1. MgO4V2 in P3m1, trigonal, vanadium-site Sn (Sn_V) (site 6 of 6), sublattice concentration 1/12: DFT (PBEsol) substitutional energy 1.86 eV
2. IrTiV2 in F-43m, cubic, vanadium-site Nb (Nb_V) (next to 4 Ti and 4 V), sublattice concentration 1/16: SevenNet-l3i5 (machine-learned potential) substitutional energy 0.22 eV
3. D022 NbPd3, Pd-site Cr (Cr_Pd) (site 2 of 2), sublattice concentration 1/27: PET-OMat-S (machine-learned potential) substitutional energy 1.30 eV
4. B11 TiAu in P4/nmm, Zr substituting for Au, 1 in 16: HSE06 hybrid DFT substitutional energy 1.64 eV
5. CN4VZr4 in Cm, monoclinic, Zr-site Ti (Ti_Zr) (site 4 of 4), sublattice concentration 1/12: r2SCAN meta-GGA substitutional energy 0.27 eV
6. Al2Cu4Sr3 in C2/m, monoclinic, Sr-site K (K_Sr) (15-fold site), sublattice concentration 1/9: DFT (PBEsol) substitutional energy 1.28 eV
7. CaO12Pd3V4 in Im-3, cubic, vanadium-site Ga (Ga_V), sublattice concentration 1/8: r2SCAN meta-GGA substitutional energy 2.25 eV
8. AuCaLaZn in F-43m, cubic, Au-site Cu (Cu_Au), sublattice concentration 1/8: DFT (PBEsol) substitutional energy 1.46 eV
9. Ca3MgSr in Pm-3m, cubic, Sr-site Y (Y_Sr), sublattice concentration 1/6: PET-OMat-S (machine-learned potential) substitutional energy 0.24 eV
10. MoB in C2/c, Mg substituting for Mo, 1 in 14: PET-OMat-S (machine-learned potential) substitutional energy 1.17 eV
11. Co3Ge2Zn2 in R-3m, rhombohedral, Co-site Pd (Pd_Co) (11-fold site), sublattice concentration 1/12: r2SCAN meta-GGA substitutional energy -0.60 eV
12. S4Se4SnW3 in Pm, monoclinic, S-site Cl (Cl_S) (site 1 of 4), sublattice concentration 1/8: PET-OMAD-S (machine-learned potential) (remark: doubtful: it includes the strain energy of another functional's geometry) substitutional energy 1.00 eV
13. DyCu4Al8 in C2/m, Zn substituting for Cu, 1 in 8: PET-OMat-S (machine-learned potential) substitutional energy 0.83 eV
14. InAl5As2Sb4 in P3m1, Sn substituting for Sb (site 3 of 4), 1 in 12: r2SCAN-L (remark: doubtful: it includes the strain energy of another functional's geometry) substitutional energy 1.13 eV
15. Ir3Si5Y2 in C2/c, monoclinic, Si-site Pb (Pb_Si) (site 1 of 3), sublattice concentration 1/20: optB88-vdW (remark: doubtful: it includes the strain energy of another functional's geometry) substitutional energy 3.20 eV
16. LaLiPtSn in F-43m, cubic, Pt-site Ni (Ni_Pt), sublattice concentration 1/8: HSE06 hybrid DFT (remark: doubtful: it includes the strain energy of another functional's geometry) substitutional energy 1.51 eV